Simulation summary

compound  symmetry  system  theory  remark  result
NiCu$_{2}$  -  (010) surface slab, ca. 11 Å thick, outermost copper exchanged for iron  WC  doubtful  largest atomic spin magnetic moment 2.965 Bohr magnetons
PbSiGe$_{2}$  No. 31  neutral Pb$_\text{Si}$ defect, 32-atom simulation cell, with respect to the elemental phases  SevenNet-l3i5 (machine-learned potential)  -  formation energy 0.56 eV
MgCo$_{4}$O$_{8}$  No. 160  -  GGA-PBEsol  -  calculated maximum bandgap in the neighbourhood of the Fermi energy 0.274 eV; calculated highest occupied to lowest unoccupied eigenvalue gap 0.072 eV
Al$_{3}$PAsSb  No. 156  -  HSE  -  calculated maximum bandgap in the neighbourhood of the Fermi energy 1.169 eV; calculated highest occupied to lowest unoccupied eigenvalue gap 1.169 eV
ordered Al$_{0.5}$In$_{0.5}$  No. 123  -  GGA-PBEsol  -  cell volume per atom 21.0 Å^3/atom
Zn$_{4}$SeO$_{3}$  No. 38  -  GGA-PBE  -  average nearest-neighbor distance around Se (CN = 4) 2.382 Å
rock-salt TiN  Fm-3m  C substituting for N, 1 in 16  GGA-PBEsol  -  unit cell dimension a 4.209 Å; average of the 6 shortest interatomic distances from the doping site 2.090 Å; relative change in mean atomic volume 0.371 %
ordered NbAs$_{0.5}$P$_{0.5}$  No. 44  (010)-oriented surface, thickness t = 6.8 Å  GGA-PBE  -  DOS near E$_{F}$ (about ±0.2 eV) 0.636 states/eV per atom
TiSi  Cmmm  -  GGA-PBEsol  -  DOS near E$_{F}$ (about ±0.2 eV) 0.566 states/eV per atom
rock salt lead selenide  No. 225  (110)-oriented surface, thickness t = 17.6 Å  LDA  doubtful: it includes the strain energy of another functional's geometry  E$_{surf}$ 0.51 J/m^2
BeFeCoSi  No. 216  (110)-oriented surface, thickness t = 9.4 Å  SevenNet-0 (machine-learned potential)  -  E$_{surf}$ 1.91 J/m^2
Hg$_{6}$SeTe$_{5}$  No. 8  (010)-oriented surface, thickness t = 20.5 Å  PET-OMAD-S (machine-learned potential)  -  E$_{surf}$ 0.15 J/m^2